Simulation summary

Within DFT (PBEsol), Zn₂Cl₃Br (P6̄m2) is found to have an electron band mass of 0.22 m_e. Within PET-OMat-S (machine-learned potential), PdNiZn2 (P4/mmm) (+1.6% uniaxial strain along [110]) is found to have a strain energy Es of 0.915 meV/atom and an axial stress under uniaxial loading (tensile positive) of 1.583 GPa. Within DFT (PBE), TiSbSe2Te2 (Pm) is found to have an average nearest-neighbor distance at the 6-coordinate Sb site of 2.901 angstrom. VFePt3Ni3 (P-4m2) was studied in PET-OMat-S (machine-learned potential), where its B0 equals 204 GPa. Within DFT (PBE), cubic cesium antimonide ([110] axis strained by -3%, remaining dimensions unchanged) is found to have a strain energy Es of 3.069 meV/atom and an axial stress under uniaxial loading (tensile positive) of -0.638 GPa. 3R-MoSe2 (R3m) (+1% biaxial strain in the (0001) plane) was studied in DFT-LDA, where its V/N equals 20 Å³ per atom. Within PBE+D3(BJ), BiSb₃Se₃Te₃ (R3m) is found to have a formation energy from the elements of -0.2 eV atom⁻¹. TaSi₂CGe₂ (P3m1) was studied in RPBE, where its calculated E_gap equals 0.0 eV. Within DFT-LDA, barium lead hafnium oxide (BaPbHf₂O₆) (P4/mmm) is found to have a V/N of 14 Å³ per atom. Within DFT-LDA, a freestanding sheet of WS₂ (tungsten disulfide) (under an in-plane biaxial strain of +1.5%) is found to have a softest optical mode frequency at q = 0 (negative if unstable) of 295.0 cm⁻¹. Within rVV10, GeSiP₂ (P3m1) (at 2 GPa) is found to have a unit cell dimension a of 3.586 angstrom, a c of 8.054 angstrom, a crystallographic density Dx of 3.012 g/cm3, an average nearest-neighbor distance of 2.307 angstrom, a shortest P nearest-neighbour distance of 2.264 angstrom and a largest P–ligand distance in the first coordination shell of 2.404 angstrom. Within HSE06@PBE, CdBaF₂Cl₂ (R3̄m) is found to have a calculated E_gap of 5.3 eV.